First-principles data

With PBEsol on r2SCAN geometries, we obtain for the recoil ejection of SiHCl2 from the surface of Si(111), with one H on each top Si atom, then modified (added HCl: 5.2 per nm²) (kick along the outward normal to the group SiHCl2 as a whole, which has 1 Si-Si bond to the surface and whose Si lies 2.82 Å below the highest atom, 1.15 nm² cell at 0 K) (remark: the same calculation in r2SCAN missed its lab check on differences between elements' cohesive energies) a frozen-atom removal energy (to take neutral SiHCl2 far away with every atom frozen) of 3.04 eV.